Relaxed structures from a DFT study of N on O's site next to Y on Zr's site in ZrSiO4 (I41/amd)

They can include metastable forms and reference structures, such as a clean host or a free molecule. Learned potentials proposed many of the starting structures, and made any amorphous part.

A periodic cell (NO119Si30YZr29, charge -2), relaxed in DD-r2SCAN (25.7% exact exchange):
180
Lattice="-9.8774 3.2925 -8.9279 3.2925 9.8774 8.9279 9.8774 -3.2925 -8.9279" pbc="T T T"
O 0.008 1.201 -15.957
O 1.29 3.286 -14.422
O 1.226 0.005 -13.828
Zr 3.288 0.006 -13.386
Si 0.052 3.292 -13.39
O 3.318 2.081 -12.96
N -3.291 2.004 -12.884
O 0.021 2.085 -12.316
O 0.021 4.502 -12.319
Si -3.293 3.285 -11.88
Si 3.3 3.295 -11.9
O 2.075 0.005 -11.493
O 4.496 -0.002 -11.479
O 2.084 6.578 -11.48
O -4.505 3.345 -10.776
O -2.081 3.345 -10.775
O 2.087 3.302 -10.84
O 4.507 3.288 -10.833
Si 3.279 0.001 -10.418
Zr -6.569 3.295 -10.412
Zr -0.016 3.29 -10.412
Si 3.299 6.583 -10.419
O 6.583 -1.216 -10.024
O 0.001 1.21 -9.988
O 6.584 1.21 -10.022
O 0.004 5.367 -10
O -3.292 1.208 -9.353
O 3.262 1.219 -9.365
O 3.306 5.373 -9.354
O 3.291 7.795 -9.356
O -3.299 5.396 -9.337
Si 0.005 -0.002 -8.927
Si 6.583 -0.004 -8.946
Zr -3.292 3.302 -8.931
Zr 3.293 3.29 -8.931
Si 0.005 6.57 -8.927
O -7.795 3.293 -8.505
O -5.376 3.292 -8.487
O -1.209 3.293 -8.484
O 1.21 3.3 -8.504
O 5.374 3.3 -8.51
O 5.321 -0.001 -7.964
O 7.845 -0.001 -7.964
O 1.207 0.003 -7.856
O -1.214 6.548 -7.875
O 1.224 6.544 -7.876
O 5.367 6.613 -7.866
Zr 3.306 0.003 -7.435
Si -6.59 3.297 -7.435
Si 0.005 3.294 -7.432
Si 6.583 3.332 -7.436
Zr -3.283 6.588 -7.443
Zr 3.289 6.586 -7.442
O -3.293 2.08 -7.012
O 3.271 2.095 -7.029
O -3.298 4.505 -7.012
O 3.301 4.508 -7.016
O 3.294 8.663 -7.023
O 0.002 8.559 -6.465
O 6.582 -2.188 -6.422
O 0 2.079 -6.372
O -6.58 4.509 -6.372
O 0.007 4.496 -6.36
O 6.581 4.572 -6.408
O 6.587 2.175 -6.344
Si -3.294 3.292 -5.951
Si 3.291 3.295 -5.953
Zr -6.569 6.588 -5.955
Si 3.297 9.874 -5.956
Y 6.584 -0.038 -5.906
Zr 0.003 6.59 -5.932
Zr 6.58 6.596 -5.949
O 4.382 0.034 -5.571
O 8.788 0.028 -5.572
O 2.002 -0.008 -5.495
O -4.496 6.589 -5.531
O -2.084 6.575 -5.531
O 2.09 6.574 -5.531
O 4.503 6.591 -5.527
O -4.505 3.291 -4.886
O -2.083 3.292 -4.886
O 2.078 3.29 -4.89
O 4.492 3.305 -4.878
O 8.678 3.302 -4.876
O -2.111 9.854 -4.876
O 2.109 9.852 -4.878
Si 3.241 0.003 -4.461
Zr 0.001 3.293 -4.46
Zr 6.585 3.27 -4.467
Si -3.289 6.586 -4.463
Si 3.294 6.584 -4.462
Zr -0.001 9.996 -4.464
O 0 7.778 -4.057
O -0.019 1.212 -4.038
O 0.002 5.356 -4.017
O 6.579 5.379 -4.049
O -6.56 7.801 -4.033
O 6.577 7.802 -4.035
O 6.584 1.302 -3.907
O -3.296 1.21 -3.411
O 3.268 1.213 -3.388
O -3.29 5.371 -3.406
O 3.283 5.374 -3.397
O 9.88 5.373 -3.401
O -3.305 7.789 -3.392
O 3.308 7.79 -3.394
Zr -3.294 3.291 -2.974
Zr 3.297 3.291 -2.974
Zr 9.873 3.285 -2.971
Si 0.001 6.596 -2.98
Si 6.577 6.581 -2.981
Zr -3.272 9.879 -2.979
Zr 3.271 9.878 -2.981
O -1.209 3.289 -2.551
O 1.213 3.287 -2.56
O -5.37 9.883 -2.556
O 5.36 3.337 -2.531
O 7.806 3.334 -2.532
O -1.241 9.801 -2.502
O 1.241 9.799 -2.501
O 1.207 -0.006 -1.914
O -1.209 6.587 -1.907
O 1.21 6.597 -1.906
O 5.37 6.573 -1.912
O 7.792 6.587 -1.923
Si 0.006 3.293 -1.489
Si 6.583 3.307 -1.484
Zr -3.29 6.584 -1.485
Zr 3.289 6.589 -1.487
Zr 9.875 6.581 -1.497
Si 0 9.863 -1.486
O 3.289 2.088 -1.06
O 3.278 4.509 -1.061
O 9.889 4.49 -1.065
O -3.318 8.666 -1.053
O 3.317 8.66 -1.056
O -3.293 11.094 -1.066
O 0.026 2.074 -0.437
O 0.027 4.511 -0.437
O 6.586 4.515 -0.413
O -0.004 8.666 -0.393
O 6.553 8.659 -0.44
Zr -0.002 0.003 -0.008
Si 3.288 3.298 0.003
Zr -0.002 6.586 0
Zr 6.586 6.59 -0.004
Si -3.299 9.886 -0.001
O 8.665 6.545 0.383
O 11.089 6.548 0.384
O -2.084 6.601 0.418
O 2.082 6.594 0.422
O 4.501 6.577 0.423
O 2.084 3.295 1.071
O 4.506 3.3 1.061
O -2.085 9.899 1.06
O 2.078 9.875 1.059
Zr -0.016 3.295 1.492
Si 9.877 6.507 1.456
Si 3.291 6.586 1.488
Zr -0.007 9.88 1.48
O 0.019 5.388 1.9
O 6.582 5.372 1.91
O -0.005 7.802 1.922
O 6.575 7.787 1.9
O 3.294 5.376 2.553
O 3.282 7.795 2.551
O -3.298 11.968 2.561
Si 0.003 6.586 2.979
Si 6.578 6.584 2.976
Zr 3.277 9.877 2.971
O -1.218 9.882 3.398
O 1.2 9.875 3.393
O 1.216 6.579 4.042
O 5.357 6.591 4.031
Zr 3.294 6.586 4.467
Si -0.007 9.874 4.46
O 3.267 8.662 4.891
O 6.566 8.672 5.539
Si 3.289 9.876 5.95
O 2.078 9.88 7.011

A periodic cell (NO119Si30YZr29, net moment 2 μB), relaxed in r2SCAN:
180
Lattice="-9.9343 3.3114 -8.9818 3.3114 9.9343 8.9818 9.9343 -3.3114 -8.9818" pbc="T T T"
O -0.003 1.224 -16.042
Si -0.003 0.008 -14.967
O 1.215 3.312 -14.548
O 1.222 0.007 -13.901
Zr 3.314 0.012 -13.473
Si -0.002 3.313 -13.475
O -3.318 2.096 -13.051
O 3.31 2.095 -13.045
O 0.004 2.097 -12.402
O -0.007 4.528 -12.401
Zr 0.012 0.01 -11.978
Si -3.314 3.314 -11.978
Si 3.304 3.316 -11.976
O 2.104 0.012 -11.556
O 4.54 -0.002 -11.555
O 2.04 6.625 -11.534
O -4.527 3.33 -10.899
O -2.094 3.31 -10.907
O 2.089 3.324 -10.901
O 4.523 3.298 -10.902
Si 3.321 0.006 -10.483
Zr -0.007 3.312 -10.48
Zr -6.622 3.353 -10.496
Si 3.267 6.624 -10.474
O 6.627 -1.26 -10.051
O 0.021 1.228 -10.051
O 6.625 1.158 -10.059
O -0.022 5.394 -10.048
O -3.294 1.219 -9.402
O 3.321 1.224 -9.408
O -3.317 5.405 -9.404
O 3.3 5.411 -9.39
O 3.289 7.843 -9.398
Si 6.628 -0.051 -8.975
Si 0.015 0.009 -8.982
Zr -3.313 3.311 -8.981
Zr 3.296 3.32 -8.981
Si -0.018 6.612 -8.977
O -5.403 3.325 -8.551
O -1.222 3.308 -8.558
O 1.215 3.319 -8.554
O 5.407 3.318 -8.573
O -7.843 3.328 -8.55
O 1.229 0.007 -7.909
O 5.408 -0.018 -7.912
O 7.846 -0.011 -7.911
O -1.231 6.618 -7.901
O 1.203 6.614 -7.907
O 5.385 6.702 -7.852
Zr 3.316 0.009 -7.493
Si -6.623 3.328 -7.48
Si -0.006 3.313 -7.483
Si 6.622 3.327 -7.489
Zr -3.319 6.625 -7.487
Zr 3.28 6.636 -7.473
O -3.304 2.088 -7.065
O 3.318 2.114 -7.068
O -3.312 4.526 -7.055
O 3.317 4.547 -7.065
O 3.305 8.723 -7.055
O 6.65 -2.088 -6.421
O 0.004 2.094 -6.412
O 6.62 2.103 -6.424
O -6.619 4.543 -6.405
O -0.011 4.531 -6.411
O 6.623 4.552 -6.425
O 0.023 8.708 -6.415
Zr 0.014 0.001 -5.987
Zr 6.624 -0.004 -5.99
Si -3.309 3.302 -5.99
Si 3.313 3.331 -5.991
Zr -6.627 6.635 -5.987
Zr -0.013 6.625 -5.984
Zr 6.622 6.636 -5.935
O 2.1 0.041 -5.576
O 4.533 0.044 -5.578
O 8.714 0.007 -5.565
O -4.534 6.616 -5.562
O -2.101 6.616 -5.56
O 2.086 6.63 -5.561
O 4.525 6.631 -5.544
O -2.053 9.943 -5.021
O -4.53 3.28 -4.921
O -2.09 3.282 -4.919
O 2.091 3.341 -4.924
O 4.534 3.345 -4.923
O 8.706 3.309 -4.922
O 2.094 9.943 -4.911
Si 3.317 0.08 -4.502
Zr 0.003 3.31 -4.493
Zr 6.617 3.31 -4.493
Si -3.318 6.584 -4.486
Si 3.302 6.64 -4.484
Zr -0.004 9.93 -4.488
O 0.006 1.219 -4.066
O 6.619 1.221 -4.071
O -0.005 5.401 -4.064
O 6.623 5.407 -4.058
O -6.636 7.839 -4.073
O 0.005 7.835 -4.07
O 6.625 7.843 -4.055
O -3.315 5.324 -3.451
O 3.316 -1.092 -3.406
O -3.301 1.189 -3.416
O 3.313 1.306 -3.439
O 3.299 5.427 -3.41
O 9.939 5.384 -3.415
O -3.316 7.742 -3.363
O 3.308 7.857 -3.413
Y -3.313 9.979 -3.076
Si 0.004 0 -2.993
Zr -3.307 3.25 -3.007
Zr 9.919 3.299 -2.996
Zr 3.308 3.351 -2.991
Si 0.001 6.622 -2.995
Si 6.625 6.624 -2.982
O -1.221 3.301 -2.57
O 1.216 3.322 -2.57
O 5.399 3.318 -2.572
O 7.83 3.303 -2.575
O -5.473 9.903 -2.567
O -1.154 9.897 -2.567
O 1.268 9.94 -2.552
O 1.217 0.017 -1.914
O -1.217 6.605 -1.919
O 1.217 6.633 -1.919
O 5.403 6.627 -1.919
O 7.846 6.619 -1.918
Si -0.002 3.312 -1.498
Si 6.615 3.309 -1.498
Zr -3.314 6.48 -1.549
Zr 3.311 6.64 -1.49
Zr 9.94 6.592 -1.49
Si 0.042 9.932 -1.492
O 3.31 2.113 -1.072
O 3.308 4.549 -1.065
O 9.912 4.518 -1.065
O 3.328 8.723 -1.067
O -3.313 11.191 -1.029
N -3.312 8.595 -0.804
O -0.002 2.095 -0.424
O -0.005 4.532 -0.426
O 6.619 4.53 -0.433
O 0.011 8.72 -0.406
O 6.628 8.721 -0.437
Zr 0.001 0.003 0.002
Si 3.308 3.327 0.003
Zr 0.011 6.623 0
Zr 6.625 6.625 -0.006
Si -3.312 10.098 0.117
O -2.097 6.627 0.411
O 2.091 6.633 0.42
O 4.527 6.631 0.426
O 8.72 6.614 0.429
O 11.156 6.611 0.421
O 2.088 3.317 1.072
O 4.525 3.321 1.075
O 2.107 9.947 1.072
O -2.075 10.013 1.129
Zr 0.001 3.312 1.496
Si 3.308 6.631 1.498
Si 9.941 6.618 1.5
Zr 0.03 9.937 1.507
O -0.006 5.408 1.914
O 6.619 5.404 1.885
O -0.007 7.842 1.923
O 6.624 7.855 1.884
O 3.286 5.406 2.561
O 3.288 7.854 2.562
O -3.314 12.041 2.579
Si 6.622 6.63 2.949
Si -0.003 6.622 2.994
O -1.213 9.922 3.435
O 1.226 9.925 3.419
O 5.362 6.633 3.961
O 1.213 6.618 4.066
Zr 3.312 6.623 4.493
Si 0.01 9.909 4.493
O 3.321 8.718 4.916
O 2.095 9.926 7.058

A periodic cell (NO119Si30YZr29, charge -1, net moment 1 μB), relaxed in r2SCAN:
180
Lattice="-9.9343 3.3114 -8.9818 3.3114 9.9343 8.9818 9.9343 -3.3114 -8.9818" pbc="T T T"
O 0.007 1.211 -16.051
Si 0.001 0.001 -14.972
O 1.286 3.31 -14.518
O 1.22 0.009 -13.9
Zr 3.309 0.012 -13.467
Si 0.052 3.311 -13.467
O 3.333 2.096 -13.041
N -3.311 2.022 -12.922
O 0.011 2.096 -12.386
O 0.026 4.531 -12.393
Si 3.323 3.317 -11.973
Si -3.312 3.385 -11.917
O 2.089 0.009 -11.558
O 2.094 6.618 -11.551
O 4.525 0.003 -11.549
O 2.102 3.32 -10.904
O 4.537 3.311 -10.899
O -4.543 3.376 -10.856
O -2.08 3.376 -10.856
Si 3.304 0.004 -10.478
Zr -6.629 3.32 -10.471
Zr 0.006 3.312 -10.472
Si 3.312 6.623 -10.479
O 6.62 -1.224 -10.083
O -0.006 1.216 -10.052
O 6.623 1.222 -10.083
O 0.006 5.398 -10.058
O -3.31 1.226 -9.425
O 3.287 1.228 -9.415
O -3.315 5.421 -9.397
O 3.319 5.404 -9.407
O 3.306 7.841 -9.407
Zr 9.927 -3.309 -8.985
Si 6.622 -0.001 -9.007
Zr -3.312 3.32 -8.966
Zr 3.318 3.309 -8.982
Si 0.004 6.611 -8.983
O -7.843 3.313 -8.557
O 1.221 3.308 -8.557
O 5.407 3.333 -8.564
O -5.406 3.315 -8.542
O -1.217 3.304 -8.542
O 5.357 0.001 -8.007
O 7.886 0 -8.007
O 1.216 0 -7.906
O -1.219 6.593 -7.917
O 1.226 6.591 -7.916
O 5.399 6.654 -7.915
Zr 3.323 0.001 -7.479
Si -6.629 3.322 -7.48
Si 0.005 3.297 -7.481
Si 6.624 3.369 -7.486
Zr -3.306 6.629 -7.487
Zr 3.312 6.623 -7.486
O -3.311 2.093 -7.059
O 3.306 2.1 -7.063
O -3.312 4.53 -7.056
O 3.317 4.533 -7.059
O 3.306 8.713 -7.059
O 0 8.626 -6.456
O 6.619 -2.205 -6.414
O -0.001 2.081 -6.41
O 6.626 2.202 -6.387
O -6.622 4.54 -6.41
O 0.006 4.511 -6.406
O 6.621 4.611 -6.442
Y 6.622 -0.001 -5.994
Si -3.312 3.31 -5.985
Si 3.311 3.314 -5.986
Zr -6.608 6.629 -5.991
Zr 0.003 6.59 -5.986
Zr 6.619 6.648 -5.984
O 4.434 -0.002 -5.575
O 8.81 -0.008 -5.576
O -4.52 6.628 -5.567
O -2.088 6.615 -5.564
O 2.094 6.612 -5.563
O 4.527 6.63 -5.563
O 2.025 -0.004 -5.537
O -4.532 3.311 -4.916
O -2.092 3.308 -4.916
O 2.089 3.307 -4.918
O 4.521 3.329 -4.906
O 8.725 3.329 -4.906
O -2.101 9.928 -4.911
O 2.099 9.925 -4.912
Si 3.258 0.002 -4.485
Zr 0.002 3.296 -4.485
Zr 6.623 3.324 -4.499
Si -3.305 6.624 -4.492
Si 3.311 6.622 -4.49
Zr -0.001 9.891 -4.521
O -0.021 1.214 -4.06
O 0.003 5.378 -4.054
O 6.619 5.421 -4.071
O -6.598 7.848 -4.06
O 0.001 7.805 -4.076
O 6.616 7.857 -4.059
O 6.622 1.311 -3.963
O -3.315 1.219 -3.429
O 3.281 1.222 -3.408
O -3.308 5.404 -3.426
O 3.304 5.407 -3.416
O 9.935 5.406 -3.418
O -3.312 7.84 -3.418
O 3.317 7.841 -3.419
Zr -3.312 3.311 -2.995
Zr 3.314 3.314 -2.991
Zr 9.93 3.309 -2.991
Si 0.003 6.604 -2.991
Si 6.617 6.631 -2.994
Zr -3.306 9.936 -2.99
Zr 3.305 9.933 -2.992
O -1.216 3.306 -2.566
O 1.22 3.306 -2.575
O 5.394 3.353 -2.55
O 7.849 3.351 -2.551
O -5.403 9.941 -2.568
O -1.233 9.873 -2.558
O 1.234 9.87 -2.556
O 1.21 -0.009 -1.923
O -1.216 6.615 -1.921
O 1.22 6.624 -1.92
O 5.4 6.62 -1.922
O 7.837 6.629 -1.926
Si 0.006 3.311 -1.495
Si 6.622 3.329 -1.492
Zr -3.308 6.624 -1.497
Zr 3.311 6.624 -1.496
Zr 9.93 6.62 -1.503
Si 0 9.929 -1.507
O 3.305 2.1 -1.066
O 3.3 4.536 -1.069
O 9.943 4.521 -1.071
O -3.325 8.723 -1.067
O 3.327 8.712 -1.069
O -3.305 11.161 -1.077
O 0.024 2.085 -0.434
O 0.025 4.537 -0.435
O 6.624 4.541 -0.411
O -0.003 8.721 -0.413
O 6.596 8.712 -0.437
Si 3.306 3.318 0.004
Zr -0.001 6.624 0.001
Zr 6.622 6.63 -0.001
Si -3.314 9.947 -0.001
Si 3.315 9.932 0.001
O 2.092 6.631 0.425
O 4.528 6.616 0.425
O 8.714 6.587 0.405
O 11.15 6.59 0.406
O -2.093 6.651 0.416
O 2.093 3.317 1.079
O 4.533 3.319 1.068
O 2.088 9.931 1.065
O -2.092 9.962 1.065
Zr -0.013 3.312 1.503
Si 3.311 6.623 1.497
Si 9.932 6.558 1.482
Zr -0.006 9.934 1.488
O 0.006 5.413 1.918
O 6.625 5.403 1.928
O -0.003 7.846 1.925
O 6.613 7.836 1.913
O 3.317 5.407 2.57
O 3.306 7.84 2.568
O -3.32 12.043 2.577
Si 0.001 6.626 2.996
Si 6.619 6.626 2.994
Zr 3.295 9.928 2.99
O -1.225 9.941 3.416
O 1.208 9.93 3.412
O 1.223 6.62 4.065
O 5.4 6.633 4.066
Zr 3.311 6.623 4.494
Si -0.007 9.933 4.487
O 3.288 8.708 4.921
O 6.613 8.721 5.577
Si 3.301 9.928 5.989
O 2.086 9.934 7.061

A periodic cell (NO119Si30YZr29, charge -2), relaxed in r2SCAN:
180
Lattice="-9.9343 3.3114 -8.9818 3.3114 9.9343 8.9818 9.9343 -3.3114 -8.9818" pbc="T T T"
O 0.008 1.209 -16.054
O 1.298 3.305 -14.51
O 1.234 0.005 -13.911
Zr 3.307 0.005 -13.467
Si 0.051 3.311 -13.471
N -3.31 2.018 -12.965
O 3.337 2.092 -13.039
O 0.02 2.096 -12.39
O 0.021 4.529 -12.393
Si -3.312 3.305 -11.952
Si 3.319 3.314 -11.972
O 2.086 0.005 -11.562
O 4.524 -0.002 -11.549
O 2.095 6.616 -11.55
O 2.098 3.321 -10.905
O 4.534 3.306 -10.898
O -4.532 3.364 -10.842
O -2.092 3.363 -10.841
Si 3.298 0 -10.481
Zr -6.607 3.314 -10.475
Zr -0.015 3.309 -10.475
Si 3.318 6.621 -10.482
O 6.62 -1.224 -10.084
O 6.622 1.218 -10.082
O 0.004 5.398 -10.061
O 0.001 1.218 -10.048
O -3.311 1.216 -9.409
O 3.282 1.226 -9.42
O -3.318 5.426 -9.393
O 3.325 5.403 -9.41
O 3.31 7.84 -9.412
Si 0.005 -0.002 -8.981
Si 6.621 -0.004 -8.999
Zr -3.311 3.321 -8.984
Zr 3.312 3.308 -8.985
Si 0.005 6.608 -8.981
O -7.841 3.311 -8.557
O 1.218 3.319 -8.556
O 5.404 3.319 -8.561
O -5.406 3.311 -8.539
O -1.217 3.312 -8.536
O 5.352 -0.002 -8.009
O 7.89 -0.001 -8.009
O 1.216 0.003 -7.903
O -1.222 6.586 -7.922
O 1.232 6.581 -7.924
O 5.397 6.651 -7.913
Zr 3.326 0.003 -7.48
Si -6.628 3.316 -7.48
Si 0.005 3.313 -7.477
Si 6.621 3.351 -7.481
Zr -3.302 6.626 -7.488
Zr 3.308 6.623 -7.487
O -3.311 2.091 -7.055
O 3.29 2.106 -7.072
O -3.317 4.532 -7.055
O 3.321 4.535 -7.059
O 3.312 8.712 -7.066
O 6.62 -2.198 -6.461
O 0.002 8.607 -6.504
O 0 2.09 -6.41
O 6.625 2.184 -6.383
O -6.618 4.535 -6.41
O 0.007 4.523 -6.398
O 6.619 4.599 -6.447
Si -3.313 3.311 -5.987
Si 3.31 3.314 -5.989
Zr -6.607 6.626 -5.991
Zr 0.003 6.629 -5.968
Zr 6.618 6.633 -5.985
Si 3.316 9.931 -5.991
Y 6.622 -0.038 -5.944
O 4.411 0.033 -5.603
O 8.834 0.027 -5.604
O -4.523 6.627 -5.565
O -2.095 6.613 -5.565
O 2.101 6.611 -5.565
O 4.529 6.629 -5.561
O 2.014 -0.008 -5.529
O -4.532 3.309 -4.914
O -2.094 3.311 -4.915
O 2.089 3.308 -4.919
O 4.518 3.324 -4.907
O 8.727 3.321 -4.905
O -2.122 9.911 -4.905
O 2.12 9.909 -4.907
Si 3.26 0.003 -4.488
Zr 0.001 3.312 -4.487
Zr 6.623 3.288 -4.494
Si -3.308 6.623 -4.49
Si 3.312 6.622 -4.489
Zr -0.001 10.056 -4.492
O -0.019 1.22 -4.063
O 6.617 5.408 -4.074
O -6.598 7.846 -4.058
O 0 7.825 -4.082
O 6.615 7.847 -4.06
O 0.002 5.386 -4.042
O 6.622 1.31 -3.935
O -3.315 1.218 -3.43
O 3.288 1.221 -3.408
O -3.309 5.401 -3.425
O 3.301 5.404 -3.417
O 9.938 5.403 -3.421
O -3.324 7.835 -3.412
O 3.327 7.835 -3.414
Zr -3.313 3.31 -2.992
Zr 3.315 3.31 -2.991
Zr 9.929 3.304 -2.989
Si 0.001 6.634 -2.998
Si 6.615 6.619 -2.999
Zr -3.291 9.936 -2.997
Zr 3.29 9.934 -2.999
O -1.217 3.307 -2.566
O 1.221 3.306 -2.576
O -5.4 9.94 -2.572
O 5.39 3.356 -2.547
O 7.851 3.353 -2.547
O -1.248 9.86 -2.519
O 1.248 9.859 -2.518
O 1.215 -0.006 -1.925
O -1.217 6.625 -1.918
O 1.218 6.635 -1.917
O 5.4 6.611 -1.923
O 7.837 6.624 -1.934
Si 0.006 3.311 -1.498
Si 6.621 3.326 -1.493
Zr -3.308 6.622 -1.494
Zr 3.308 6.626 -1.496
Zr 9.932 6.618 -1.506
Si 0 9.921 -1.495
O 3.307 2.099 -1.067
O 3.297 4.536 -1.068
O 9.946 4.517 -1.072
O -3.336 8.715 -1.06
O 3.336 8.709 -1.063
O -3.312 11.158 -1.073
O 0.025 2.085 -0.439
O 0.026 4.538 -0.439
O 6.623 4.541 -0.415
O -0.004 8.715 -0.395
O 6.592 8.708 -0.442
Zr -0.002 0.003 -0.009
Si 3.306 3.317 0.004
Zr -0.002 6.624 0
Zr 6.624 6.628 -0.004
Si -3.318 9.943 -0.001
O -2.095 6.638 0.42
O 2.093 6.632 0.425
O 4.527 6.615 0.425
O 8.714 6.584 0.385
O 11.154 6.587 0.387
O 2.094 3.313 1.078
O 4.533 3.319 1.068
O 2.089 9.932 1.065
O -2.096 9.956 1.067
Zr -0.017 3.313 1.501
Si 9.934 6.545 1.466
Si 3.31 6.623 1.497
Zr -0.007 9.937 1.489
O 0.019 5.418 1.911
O 6.621 5.402 1.921
O -0.005 7.848 1.933
O 6.614 7.833 1.911
O 3.313 5.406 2.569
O 3.301 7.841 2.567
O -3.317 12.036 2.576
Si 0.002 6.624 2.997
Si 6.616 6.622 2.994
Zr 3.296 9.934 2.989
O -1.226 9.938 3.418
O 1.208 9.931 3.414
O 1.224 6.616 4.067
O 5.387 6.63 4.056
Zr 3.313 6.624 4.494
Si -0.007 9.931 4.487
O 3.286 8.711 4.92
O 6.605 8.721 5.573
Si 3.307 9.933 5.986
O 2.089 9.937 7.054
